Simulation summary

gallium aluminum antimonide Ga3AlSb4 in Amm2, no. 38, -1% strain applied along the [010] axis by PET-MAD-S 1.6 (machine-learned potential) → cell volume per atom 28.9 Å3/atom